Computed values

* Sn3S4Se2, sheet: PBEsol+D3 electron affinity 5.12 eV
* BiSbSe3, isolated sheet: PBEsol electron affinity 5.01 eV
* SnSe (tin selenide), isolated sheet, isotropic in-plane strain of +3%: PBEsol electron affinity 3.66 eV
* PbI2, sheet, +0.5% biaxial strain in its plane: LDA electron affinity 3.98 eV
* Al2Si2P3Br3, isolated sheet: r²SCAN (remark: doubtful) electron affinity 3.49 eV
* TiSn3Se8 (titanium tin selenide), isolated sheet, uniaxially strained in-plane by +1.5%, normal to a shortest lattice vector: r²SCAN electron affinity 5.94 eV
* HfZrTi2Se8 (hafnium zirconium titanium selenide), isolated sheet, ε_yy = +1%, other strain components zero, y in-plane and ⊥ shortest lattice vector: r²SCAN electron affinity 5.41 eV
* CdBr2 (cadmium bromide), isolated sheet: LDA electron affinity 4.11 eV
* GeBiSbS4, isolated sheet: LDA (remark: doubtful) electron affinity 6.20 eV
* In2SeS, isolated sheet: HSE06@PBE (remark: doubtful) electron affinity 4.14 eV
* GeSb2Te4, isolated sheet, uniaxial Δa/a_0 = -2%, with a the shortest lattice vector: LDA (remark: doubtful) electron affinity 4.83 eV
* ScGeBiTe4, isolated sheet, isotropic in-plane strain of +0.5%: r²SCAN (remark: doubtful) electron affinity 5.02 eV